Calculated properties

the gas-phase dissociative electron attachment e⁻ + AsHPh → AsH⁻ + Ph was studied in B2GP-PLYP-D3(BJ)//ωB97X-D3(BJ) (remark: not checked against measurements), where its thermochemical reaction threshold ΔE(0 K) equals 2.10 eV. Within PBE0-D3(BJ)//ωB97X-D3(BJ), ReH$_2$⁺ formation from gas-phase ReH$_3$ (e⁻ + ReH$_3$ → ReH$_2$⁺ + H + 2e⁻) (remark: not checked against measurements; a ground state's spin is unsure) is found to have a thermochemical reaction threshold ΔE(0 K) of 10.14 eV.